Calculated properties

Within PBEsol ΔSCF on r2SCAN+rVV10 geometries, a surface Mg atom (bonded to 5 O, and to F of the adsorbate; 2.2 Å below the adsorbate-free surface's top heavy atom) beside reacted F2 (split into 2 × F (on Mg)) on clean (100) surface of MgO (adsorbate coverage of 0.71 per nm²) (remark: its lab check passed, but had no case like this; other products may be lower) is found to have a magnesium 2p3/2 core-electron binding energy shift (ΔCEBE) from the same level in the substrate of 0.13 eV.